DFT results

ZnO (wurtzite), Cd content 41.7% of cation sites, 0 GPa, Zn28Cd20O48 quasirandom supercell, single configuration, one polar domain; r2SCAN (remark: not checked against measurements; the gap is narrow, which makes responses unsure); stiffness coefficient C11 169 GPa; stiffness coefficient C12 114 GPa; stiffness coefficient C13 104 GPa; stiffness coefficient C33 166 GPa; stiffness coefficient C44 27 GPa
polar orthorhombic Hf0.25Zr0.75O2 with Ce substituting for 6.25% of the cations, cell and ions relaxed to zero stress, single Zr23Hf7Ce2O64 SQS cell, single-domain state, 1 along the long axis, 3 along P measured from the fluorite phase; HSE06 (remark: not checked against measurements); stiffness coefficient C11 345 GPa; stiffness coefficient C22 401 GPa; stiffness coefficient C33 395 GPa; stiffness coefficient C23 133 GPa; stiffness coefficient C13 103 GPa; stiffness coefficient C12 136 GPa